Calculated properties

- substitutional Sc on the Al site with a paired N vacancy at the 180° domain boundary on the (10-10) plane in wurtzite AlN, IDB* inversion domain boundary, zigzag, net defect charge +1e, x, y, z = (0.333, 0.667, 0) and (0.667, 0.333, 0) in the nonpolar parent phase, one defect in every 93 Å² of boundary: r²SCAN+rVV10 shortest bond distance around Sc at the energetically preferred domain-wall site 2.00 Å, Sc Bader charge at the energetically favored wall site 1.80 e, shortest bond length of Sc in the energetically favoured domain 2.01 Å, Bader charge of Sc in its preferred domain 1.79 e
- co-substituted Sc_Al–O_N pair at the 180° (21-30) DW in wurtzite-phase AlN, IDB*, kink density 1 per 2.5 cells, wall displacement via kink migration, defect charge state q = +1, located at (0.333, 0.667, 0) and (-0.333, 0.333, 0) in the non-polar reference (parent) cell, wall coverage one per 82 Å²: r²SCAN+rVV10 shortest bond distance around Sc at the energetically preferred domain-wall site 1.99 Å, Sc Bader charge at the energetically favored wall site 1.91 e, shortest bond distance around O at the energetically preferred domain-wall site 1.87 Å, O Bader charge at the energetically favored wall site -1.72 e, shortest bond length of Sc in the energetically favoured domain 2.01 Å, Bader charge of Sc in its preferred domain 1.90 e